First-principles data

Crystal, Symmetry, Case, Theory, Remark, Result
low-density amorphous InGaZnO4 (4.75 g/cm³) with one O atom replaced by Cl, -, "mean over sites, Fermi level at the conduction band minimum, against ½Cl2 and ½O2", DD-PBE0, a learned potential made the glass; not checked against measurements, E_f (q = +1) 2.19 eV
one Cl atom replacing one O atom in amorphous In-Ga-Zn oxide (In:Ga:Zn atomic ratio 1:1:2), -, "EF = EC, referenced to ½Cl2 and ½O2, O site with neighbors Zn (1.93 Å), Zn (2.01 Å), In (2.08 Å) and Zn (2.11 Å) in the pristine host", HISS, "a learned potential made the glass; not checked against measurements; one site in one model; the ion has left its site, so it's more like an interstitial near a neutral vacancy", E_f (q = -1) 1.79 eV
cyclo[C(CHC)CHCHCHCH] adsorbed on Ru(0001) precovered with 2.0 CN per nm², -, cell cross-section 1.02 nm^2, RPBE//rev-vdW-DF2, the same calculation in rev-vdW-DF2 missed its lab check on clean surfaces, formation energy with CH4(g) and H2(g) as reference states 8.26 eV; adsorption energy difference from the bare surface (positive if weaker) 0.03 eV
CCHCHCCHO adsorbed on the Rh (211) facet, -, -, r²SCAN+rVV10//rev-vdW-DF2, the same calculation in rev-vdW-DF2 missed its lab check; the slab's lower magnetic state isn't used, "ΔEf (vs. CH4(g), H2O(g), H2(g)) 5.20 eV"
Mo, "Im-3m, no. 229", point defect V_Mo, DFT (r2SCAN), "this method missed its lab check on diffusion in compounds, but not in pure metals", E_form 3.12 eV
"surface-bound Al(2,4-pentanedionate)(CH3) on Al3Sc (111), Al/Sc-terminated", -, acac: acetylacetonate, r²SCAN+rVV10//rev-vdW-DF2, "the same calculation in rev-vdW-DF2 missed its lab check; some starts fell apart, so it may be short-lived", "energy of formation from Al(s), CH4(g), H2O(g) and H2(g) 3.45 eV"
one N atom replacing one O atom in amorphous In-Ga-Zn oxide (In:Ga:Zn atomic ratio 3:1:2), -, "EF = E_CBM, chemical potentials from ½N2 and ½O2, O site with bonds of 1.85 Å to Ga, 2.02 and 2.05 Å to Zn and 2.11 Å to In before substitution", DFT (r2SCAN), "a learned potential made the glass; not checked against measurements, and a related check on crystals missed; one site in one model; includes a lasting rearrangement of the glass", E_f (q = +1) 4.86 eV
adsorbed cyclo-CH2CHCHCHCHCH on the (111) surface of iridium, -, -, r²SCAN+rVV10//rev-vdW-DF2, the same calculation in rev-vdW-DF2 missed its lab check, formation energy with CH4(g) and H2(g) as reference states 4.45 eV
atomic Si adsorbed on Si-terminated C54-TiSi2(111), -, -, r²SCAN+rVV10//rev-vdW-DF2, the same calculation in rev-vdW-DF2 missed its lab check; the surface itself rearranges, formation energy with SiH4(g) and H2(g) as reference states 0.12 eV